DFT results

GGA-PBEsol predicts that YAuSi (P-6m2) (remark: doubtful: it relaxed to a cell whose proportions differ from the given one's by over 8%) has an energy of formation of -0.90 eV/atom. HSE gives ordered Mo0.875W0.125N (C2/m) (remark: doubtful: it includes the strain energy of another functional's geometry) an energy of formation of -0.34 eV/atom. LDA gives Ca4Sb2N (I4/mmm) (remark: doubtful: it includes the strain energy of another functional's geometry) an energy of formation of -1.15 eV/atom. r²SCAN gives Ba6Ni5O15 (R32) an energy of formation of -2.03 eV/atom.